First-principles data

r2SCAN run on V4Rh4Co [I4/mmm, No. 139] finished: DOS within ~0.2 eV of E_F = 0.954 states/eV per atom
HSE06 run on Au2Cu13(001) surface [P-1, No. 2], 11.0 Å thick finished: DOS within ~0.2 eV of E_F = 0.260 states/eV per atom